DFT results

Q: What does GGA-PBEsol give for TaGeSi (P3_212)?
A: The volume per atom is 15 Å^3/atom.